Simulation summary

Calculations on RbFeS2 in C2/c (at 600 K) with r2SCAN+rVV10 yield a lattice thermal conductivity along the a axis of 0.75 W/m-K, a κL,b of 0.44 W/m-K and a κL along c of 2.0 W/m-K.
Calculations on BaCa4Co2N4 in P4/ncc (at 600 K) with r2SCAN yield a lattice thermal conductivity along the a axis of 1.8 W/m-K, a κL,b of 1.8 W/m-K and a κL along c of 2.9 W/m-K.
Calculations on SrHfTe3 in C2/m (at 600 K) with r2SCAN+rVV10 yield a lattice heat conductivity of 0.89 W/m-K, a κL (isotopically pure) of 0.89 W/m-K, a polycrystalline lattice thermal conductivity (100 nm grain size) of 0.74 W/m-K, a lattice thermal diffusivity of 0.79 mm²/s, a ρc_v of 1.13 MJ/(m³ K) and a heat-capacity-weighted mean anharmonic linewidth relative to frequency (%) of 5.1.
Calculations on orthorhombic MgCaSrAsP in Cmc21 (at T = 300 K) with r2SCAN+rVV10 yield a lattice heat conductivity of 3.4 W/m-K, a κL (isotopically pure) of 3.4 W/m-K, a polycrystalline lattice thermal conductivity (100 nm grain size) of 2.3 W/m-K, a lattice thermal diffusivity of 2.3 mm²/s, a ρc_v of 1.50 MJ/(m³ K) and a heat-capacity-weighted mean anharmonic linewidth relative to frequency (%) of 1.4.